[r²SCAN] ruthenium monosilicide (RuSi) (Pm-3m, #221), hydrostatic tensile loading (remark: past the first instability in r2SCAN): separation of the ruthenium–silicon neighbours most extended by the load under a mean linear strain of 18% = 2.977 Å